With HSE, we obtain for ordered KCdCl1.5I1.5 (No. 115) a calculated electronic band gap of 1.99 eV.
Calculations on W3VGe4Si4 (No. 44) with GGA-PBEsol yield a volume per atom of 14.0 Å3/atom.
With GGA-PBEsol, we obtain for CoNd2O4 (No. 69) (remark: not the ground state) an a-axis length of 5.213 Å, a lattice parameter b of 5.273 Å, a cell parameter along the c axis of 12.29 Å, a density ρ of 8.092 g/cm^3 and a mean nearest-neighbor separation of 2.066 Å.
Calculations on WAsO5 (No. 62) with GGA-PBEsol yield a ΔE_f of -1.63 eV/atom.